DFT results

NiGeS (Pca2_1) by r2SCAN (remark: signs depend on the cell's orientation) -> piezoelectric stress constant (e15) -0.03 C/m2, piezoelectric stress constant (e24) -0.16 C/m2, piezoelectric stress constant (e31) -0.40 C/m2, piezoelectric stress constant (e32) -0.06 C/m2, piezoelectric stress constant (e33) 0.06 C/m2
CuIn5S8 thiospinel by r2SCAN (remark: signs depend on the cell's orientation) -> piezoelectric stress constant (e14) 0.04 C/m2
ScInCrF6 (C2) by r²SCAN+U and HSE06 (remark: signs depend on the cell's orientation) -> piezoelectric stress constant (e34) 0.14 C/m2, piezoelectric stress constant (e36) 0.15 C/m2
In2S5 (Cc) by r²SCAN+rVV10 and r²SCAN (remark: signs depend on the cell's orientation) -> piezoelectric stress constant (e31) 0.47 C/m2, piezoelectric stress constant (e32) 0.45 C/m2, piezoelectric stress constant (e33) -2.52 C/m2, piezoelectric stress constant (e35) -0.67 C/m2
ordered Ga0.5Al0.5As0.5P0.5 (R3m) by r2SCAN (remark: signs depend on the cell's orientation) -> piezoelectric stress constant (e15) -0.07 C/m2, piezoelectric stress constant (e22) -0.10 C/m2, piezoelectric stress constant (e31) -0.07 C/m2, piezoelectric stress constant (e33) 0.12 C/m2
BaAg2SnTeSe3 (P1) by r²SCAN+rVV10 and r²SCAN (remark: signs depend on the cell's orientation) -> piezoelectric stress constant (e11) 0.35 C/m2, piezoelectric stress constant (e12) -0.04 C/m2, piezoelectric stress constant (e13) 0.05 C/m2, piezoelectric stress constant (e14) -0.05 C/m2, piezoelectric stress constant (e15) -0.06 C/m2, piezoelectric stress constant (e16) -0.06 C/m2
CdS (R3m) by r²SCAN+rVV10 and r²SCAN (remark: signs depend on the cell's orientation) -> piezoelectric stress constant (e15) -0.21 C/m2, piezoelectric stress constant (e22) -0.14 C/m2, piezoelectric stress constant (e31) -0.23 C/m2, piezoelectric stress constant (e33) 0.45 C/m2
Co3CrSe4 (P-43m) by r²SCAN+U and HSE06 (remark: signs depend on the cell's orientation) -> piezoelectric stress constant (e11) 0.61 C/m2, piezoelectric stress constant (e12) 0.39 C/m2, piezoelectric stress constant (e13) 0.20 C/m2, piezoelectric stress constant (e15) 0.58 C/m2, piezoelectric stress constant (e24) -0.02 C/m2, piezoelectric stress constant (e26) -0.15 C/m2
orthorhombic trithallium lead pentabromide by r²SCAN+rVV10 and r²SCAN (remark: signs depend on the cell's orientation) -> piezoelectric stress constant (e14) 0.00 C/m2, piezoelectric stress constant (e25) 0.08 C/m2, piezoelectric stress constant (e36) -0.01 C/m2
SrBi2Nb2O9 (strontium bismuth niobium oxide) (Cmc2_1) by r2SCAN (remark: signs depend on the cell's orientation) -> piezoelectric stress constant (e15) 1.60 C/m2, piezoelectric stress constant (e24) 4.74 C/m2, piezoelectric stress constant (e31) 1.04 C/m2, piezoelectric stress constant (e32) 2.87 C/m2, piezoelectric stress constant (e33) 4.82 C/m2
Pb4TiO6 (Cc) by r2SCAN (remark: signs depend on the cell's orientation) -> piezoelectric stress constant (e31) -0.18 C/m2, piezoelectric stress constant (e32) 0.49 C/m2, piezoelectric stress constant (e33) 1.00 C/m2, piezoelectric stress constant (e35) 0.07 C/m2
NaTlF4 (P3_121) by r2SCAN (remark: signs depend on the cell's orientation) -> piezoelectric stress constant (e11) -0.03 C/m2, piezoelectric stress constant (e14) 0.00 C/m2
CaGeTe2 (Pm) by r²SCAN+rVV10 and r²SCAN (remark: signs depend on the cell's orientation) -> piezoelectric stress constant (e31) 0.15 C/m2, piezoelectric stress constant (e32) 0.30 C/m2, piezoelectric stress constant (e33) 0.26 C/m2, piezoelectric stress constant (e35) -0.04 C/m2
Cs2Hg3I8 (Cm) by r²SCAN+rVV10 and r²SCAN (remark: signs depend on the cell's orientation) -> piezoelectric stress constant (e31) 0.14 C/m2, piezoelectric stress constant (e32) 0.07 C/m2, piezoelectric stress constant (e33) 0.27 C/m2, piezoelectric stress constant (e35) 0.04 C/m2
Al3AsTe3 (Cm) by r²SCAN+rVV10 and r²SCAN (remark: signs depend on the cell's orientation) -> piezoelectric stress constant (e31) 0.08 C/m2, piezoelectric stress constant (e32) 0.09 C/m2, piezoelectric stress constant (e33) 0.05 C/m2, piezoelectric stress constant (e35) -0.04 C/m2
Sn2ClF3 (P2_13) by r2SCAN (remark: signs depend on the cell's orientation) -> piezoelectric stress constant (e14) -0.39 C/m2